With r2SCAN, we obtain for a V_O defect in the vicinity of the interface between a-Al2O3 and the (11-20) surface of ZnO (3.8 Å into the ZnO from interface 1, total charge 0, reaction: the O vacancy + H2 → 2 H on its cations) (remark: one path at one site in one model; not checked against measurements) an E_IS − E(site⁰) − E(H2, gas) of 1.76 eV, an E_TS relative to neutral site + H2(g) of 2.01 eV and a formation energy of the final state from the neutral site and gas-phase H2 of 0.45 eV.